monoclinic HfO2(-111) hydroxylated to 2.3 bridged and 2.3 terminal OH groups/nm², surface O atom (bonded to Mo of the adsorbate; accepting an H bond from O; 0.8 Å above the adsorbate-free surface's top heavy atom) beside the adsorbed product of the step O-H* + MoCl5 → O-MoCl4* + HCl, coverage 0.76 per nm² by r²SCAN on r²SCAN+rVV10 geometries (remark: the product may have lower forms) -> Bader atomic charge q(O) in the electronic ground state -0.81 e, Bader charge on core-ionised O, counting the hole's positive charge -0.56 e
α-cristobalite SiO2(101) with 4.9 single silanols per nm², surface O atom (bonded to H and Si, and to Hf of the adsorbate; level with the adsorbate-free surface's top heavy atom) beside the adsorbed product of the step O-Hf(NEtMe)3* + H2O → O-Hf(NEtMe)2(OH)* + HNEtMe (earlier: Hf(NEtMe)4 binds at O-H and loses NEtMe as HNEtMe), coverage 0.61 per nm² by r²SCAN on r²SCAN+rVV10 geometries (remark: the product may have lower forms) -> Bader atomic charge q(O) in the electronic ground state -1.48 e, Bader charge on core-ionised O, counting the hole's positive charge -1.05 e
amorphous InGaZnO4 surface at a coverage of 6.9 OH per nm², surface O atom (bonded to H and Ga, and to Ru of the adsorbate; donating an H bond to O; 0.4 Å below the adsorbate-free surface's top heavy atom) beside intact adsorbed RuO4, coverage 0.86 per nm² by r²SCAN on r²SCAN+rVV10 geometries (remark: one small patch, and a learned potential made the glass; the surface is metastable, as it has a lower form; less sure, as electrons probably drifted into a level that the hole pulls down) -> Bader charge on core-ionised O, counting the hole's positive charge -0.81 e
(0001) surface of ruthenium with every fcc hollow occupied by one hydrogen atom, O atom (in HO4Ru; bonded to Ru; one of 2 alike) of reacted RuO4 (turned into HO4Ru (with H from the slab, on Ru)), coverage 0.99 per nm² by r²SCAN on r²SCAN+rVV10 geometries (remark: other products may be lower) -> Bader atomic charge q(O) in the electronic ground state -0.63 e, Bader charge on core-ionised O, counting the hole's positive charge -0.53 e, change in adsorbate Bader electron population from the ground state to the core-hole state (overestimates electron transfer) 0.93